Computed values

We ran HSE06 on Ti_Zr-O_i in m-ZrO2 (charge -1, spin 1/2, about C1 symmetry, nucleus: Zr with 8 O at 2.07 to 2.35 Å, 2.13 Å from the atom with the most spin) (remark: this charge is never the stable one; the isotropic part is numerically unsure by about 3 MHz; the isotropic part lacks core polarization) and found that its ⁹¹Zr principal hyperfine coupling constant of smallest magnitude is 14.7 MHz, its ⁹¹Zr hyperfine interaction tensor eigenvalue of second-largest magnitude is 15.2 MHz and its A(⁹¹Zr) principal value (largest in magnitude) is 16.1 MHz.
We ran HSE06 on Al_Hf-N_O in ordered Hf0.5Zr0.5O2 [Pc, #7] (polar orthorhombic phase, Hf and Zr in alternate (001) planes, charge +3, spin 1/2, on the O site with 2 Hf and 1 Zr at a mean 2.11 Å, about C1 symmetry, nucleus: Zr with 7 O at 2.05 to 2.32 Å, 3.11 Å from the atom with the most spin) (remark: the isotropic part is numerically unsure by about 3 MHz; the isotropic part lacks core polarization) and found that its ⁹¹Zr principal hyperfine coupling constant of smallest magnitude is -10.5 MHz, its ⁹¹Zr hyperfine interaction tensor eigenvalue of second-largest magnitude is -10.7 MHz and its A(⁹¹Zr) principal value (largest in magnitude) is -20.0 MHz.